DFT results

*AlH3Br → *AlH2Br + *H on Al3Ti(110) (Al-terminated) | rev-vdW-DF2 | TS Al···H distance (bond cleavage): 2.17 Å | absolute value of the transition-state imaginary frequency, frozen slab: 161 cm-1 | transition-state net Bader charge of the adsorbate: -1.72 e | E_ZPE(TS) − E_ZPE(IS): -0.05 eV
reaction AlH(acac)* → Al(acac)* + H* on Al/Co-terminated CoAl(110), acac: acetylacetonate | rev-vdW-DF2 | TS Al···H distance (bond cleavage): 2.33 Å | absolute value of the transition-state imaginary frequency, frozen slab: 352 cm-1 | transition-state net Bader charge of the adsorbate: 0.72 e
reaction AlH3(N(CH3)3)* → AlH2(N(CH3)3)* + H* on Al-terminated RuAl(100) precovered with 1.9 tmm per nm², 1.07 nm² cell, tmm: trimethylenemethane | rev-vdW-DF2 | TS Al···H distance (bond cleavage): 3.84 Å | absolute value of the transition-state imaginary frequency, frozen slab: 227 cm-1 | transition-state net Bader charge of the adsorbate: -0.55 e | E_ZPE(TS) − E_ZPE(IS): -0.08 eV
dissociation of adsorbed AlH3F into adsorbed AlH2F and H on the Al/Ir-terminated IrAl(110) surface | rev-vdW-DF2 (remark: the barrier may be too low, as DFT didn't follow the whole path) | TS Al···H distance (bond cleavage): 2.88 Å | absolute value of the transition-state imaginary frequency, frozen slab: 262 cm-1 | transition-state net Bader charge of the adsorbate: 0.11 e | E_ZPE(TS) − E_ZPE(IS): -0.08 eV
dissociation of adsorbed AlHF into adsorbed AlF and H on the Al/Rh-terminated RhAl(110) surface | rev-vdW-DF2 | TS Al···H distance (bond cleavage): 2.41 Å | absolute value of the transition-state imaginary frequency, frozen slab: 261 cm-1 | transition-state net Bader charge of the adsorbate: 0.83 e | E_ZPE(TS) − E_ZPE(IS): -0.03 eV
AlH2Br* -> AlHBr* + H* on γ-TiAl(110) with Al termination | rev-vdW-DF2 | TS Al···H distance (bond cleavage): 2.24 Å | absolute value of the transition-state imaginary frequency, frozen slab: 46 cm-1 | transition-state net Bader charge of the adsorbate: -1.53 e | E_ZPE(TS) − E_ZPE(IS): -0.05 eV
dissociation of adsorbed AlH3Cl into adsorbed AlH2Cl and H on the Al/Sc-terminated Al3Sc(111) surface | rev-vdW-DF2 (remark: the saddle has no imaginary mode on a rigid slab; the saddle is mainly another motion than the bond's breaking) | TS Al···H distance (bond cleavage): 1.78 Å | transition-state net Bader charge of the adsorbate: -1.13 e | E_ZPE(TS) − E_ZPE(IS): 0.00 eV
surface reaction AlH3Cl* + NiCl* ⟶ AlH2Cl* + NiHCl* on the Al/Ni-terminated NiAl(110) slab | rev-vdW-DF2 | TS Al···H distance (bond cleavage): 2.40 Å | forming H-Ni bond distance at the TS: 2.45 Å | absolute value of the transition-state imaginary frequency, frozen slab: 443 cm-1 | transition-state net Bader charge of the adsorbate: -1.31 e | E_ZPE(TS) − E_ZPE(IS): -0.06 eV
reaction AlH(Me-amd)* → Al(Me-amd)* + H* on Al-terminated θ-CuAl2(001), Me-amd: N,N'-dimethylacetamidinate | rev-vdW-DF2 | TS Al···H distance (bond cleavage): 2.65 Å | absolute value of the transition-state imaginary frequency, frozen slab: 20 cm-1 | E_ZPE(TS) − E_ZPE(IS): 0.00 eV